Computed values

Compound  Space group  System  Theory  Remark  Result
ZnF2(110)  -  reaction ZnBr* + F* → Zn vacancy + ZnFBr(g) at a top Zn atom (originally bonded to 5 F), 1.65 nm² supercell  r2SCAN+rVV10  not checked against measurements  ΔE_des of the etch product 3.61 eV
an O dangling bond (backed by three Hf) near the interface of amorphous HfO2 on monolayer MoS2  -  2.0 Å into the amorphous HfO2 from interface 1  HISS  one site in one model; the glass itself may hold the carrier; the carrier is trapped on other atoms nearby; the same calculation in HSE06 missed its lab check  CTL (0/-1) referenced to the VBM of single-layer MoS2 0.46 eV
gas-phase reaction MoCl3(NMe2)2 → MoCl3(NMe2) + NMe2  -  -  a collision-limit estimate on PBE0-D3(BJ)  not checked against measurements  upper limit of log10 k∞ (k∞ in s⁻¹) at 200 °C -0.3; upper limit of log10 k∞ (k∞ in s⁻¹) at 300 °C 3.1; upper limit of log10 k∞ (k∞ in s⁻¹) at 400 °C 5.5
RuF adsorbed on Ru(0001) with an N precoverage of 5.9 nm⁻²  -  supercell area of 1.02 nm²  rev-vdW-DF2  -  q_ads (Bader) 0.50 e; adsorption-induced work function shift Δφ 0.13 eV; largest harmonic frequency of the adsorbed species 618 cm^-1
gas-phase reaction HfCl3(StBu) → HfCl3(SH) + Me2C=CH2  -  -  ωB97M-V//PBE0-D3(BJ)  not checked against measurements  one-step enthalpic barrier at 298 K 164.0 kJ/mol; Gibbs activation energy of the one-step reaction at 298 K and 1 bar 158 kJ/mol; Gibbs activation energy of the one-step reaction at 500 K and 1 bar 155 kJ/mol; Gibbs activation energy of the one-step reaction at 700 K and 1 bar 152 kJ/mol
nitrogen substituting for oxygen in amorphous indium gallium zinc oxide (In:Ga:Zn = 3:1:1)  -  O site with bonds of 1.86 Å to Ga, 2.06 Å to Zn, and 2.34 and 2.48 Å to In before substitution  DD-PBE0  a learned potential made the glass; not checked against measurements, and a related check on crystals missed; a single hole may be bound too weakly; one site in one model  effective U parameter (correlation energy) -0.50 eV
hexagonal GaN  -  Ti in an interstitial position (Ti_i), N↑ − N↓ equivalent to 1 μB at q = +3 and 2 μB at q = +2  DD-r2SCAN  such values missed their lab check  structural relaxation energy of the q = +3 state from the atomic positions of the q = +2 state 0.83 eV; structural relaxation energy of the q = +2 state from the atomic positions of the q = +3 state 1.09 eV
bare W(110)  -  reaction [C5H4N]* + Hf(OtBu)4 → OtBu* + [C5H4N]Hf(OtBu)3* (Hf(OtBu)4 = tetrakis(tert-butoxo)hafnium) at a full inhibitor layer of pyridine (bound by pyridine → C5H4N* + ½ H2; 4.7 per nm²), less one molecule per cell,, 1.48 nm² cell, gas at 10 Pa  transition-state theory on optB88-vdW//r2SCAN+rVV10  not checked against measurements; from a constrained structure, not a true saddle; with estimated vibrations  log10(k/s⁻¹) from the adsorbed state at 250 °C -28.8
half-Heusler MgPtSb  F-43m  r2SCAN structure  r2SCAN+SOC + Boltzmann transport with a constant mean free path  the same calculation in r2SCAN missed its lab check  ordinary Hall coefficient for ωcτ ≪ 1 at 295 K (RH < 0 for electrons) 2.66 ×10⁻¹⁰ m³/C
InAs (F-43m) with 6.25% of the In atoms replaced by Cd (1.1×10²¹ cm⁻³)  -  neutral dopants in a periodic supercell, lattice constants fixed at the undoped r2SCAN+rVV10 values, without SOC  DFT-r2SCAN  the same calculation in HSE06 missed its lab check  Burstein–Moss shift of the undoped host at the same hole concentration in the rigid-band approximation 0.555 eV; optical effective mass of the undoped host at the same hole concentration in the rigid-band approximation 0.499 m_0; unscreened plasma frequency ħω_p (rigid-band model of the undoped host, same hole density) 1.75 eV
gaseous Ni(NMe2)  -  name: (dimethylamido)nickel  ωB97M-V//ωB97X-D3(BJ)  a ground state's spin is unsure  E(anion//anion) − E(anion//neutral) -0.08 eV
ferroelectric LiTaO3  No. 161  Mo in an interstitial position (Mo_i)  DFT-r2SCAN  -  minimum Mo–O interatomic distance in charge state 0 2.16 Å
Mo  No. 229  freestanding 0.89-nm-thick (110)-oriented thin film, 4-atomic-layer-thick film  PBEsol on rescaled r2SCAN geometries  this method missed its lab check on elements' work functions  WF 4.75 eV
individual O atom on a suspended, defect-free single-layer h-BN membrane  -  -  transition-state theory on rev-vdW-DF2 on r2SCAN+rVV10 geometries  not checked against measurements; bonds of the sheet break open; the atom probably desorbs more easily than it passes; rough, by a factor of ten or more; no tunnelling  log10 of the rate constant in s⁻¹ for crossing the barrier through the sheet from the landing site at 25 °C -47.7; log10 of the rate constant in s⁻¹ for crossing the barrier through the sheet from the landing site at 400 °C -13.9
CF3 + O2 dissociation channel of the isolated CF3OO molecule  -  parent molecule: trifluoromethylperoxyl radical  B2GP-PLYP-D3(BJ)//ωB97X-D3(BJ)  not checked against measurements  energy required to break the bond at T = 0 K 1.44 eV
model of the native oxide film on cobalt, wurtzite CoO(0001) with bridging OH at a surface density of 5.7 nm⁻²  -  reaction O-H* + Ru(EtCp)2 → O-Ru(EtCp)* + EtCpH (Ru(EtCp)2 = bis(ethylcyclopentadienyl)ruthenium) at a full inhibitor layer of butanethiol (bound by BuSH + OH* → C4H9S* + H2O; 5.7 per nm²), less one molecule per cell,, 1.40 nm² supercell, gas pressure 10 Pa  transition-state theory on optB88-vdW//r2SCAN+rVV10  not checked against measurements; a structure isn't fully relaxed; from a constrained structure, not a true saddle; the final products' energy is unknown; this method nearly closes the oxide's gap; with estimated vibrations  log₁₀ of the net reaction rate per surface site (s⁻¹) at 150 °C, side reactions ignored -59.6; log₁₀ of the net reaction rate per surface site (s⁻¹) at 250 °C, side reactions ignored -48.4; log₁₀ of the net reaction rate per surface site (s⁻¹) at 350 °C, side reactions ignored -40.8